1. GeSi₆C in P3m1, +1% biaxial strain in the (0001) plane: DFT (PBEsol) (remark: without LO-TO splitting) top optical phonon 627 cm⁻¹
2. Ti₃TaNb₂W₃Al₃ in Cmm2: rSCAN density of states within about 0.4 eV of the Fermi level 0.535 states/eV per atom
3. Nb₃Mo₃Al₂ in Pmm2: HSE06 hybrid DFT theoretical band gap 0.00 eV
4. ScCo2Sn in Fm-3m: HSE03 net moment 0.74 μB per atom [experiment: saturation moment per atom = 0.255 μB (at 4.2 or 5 K)]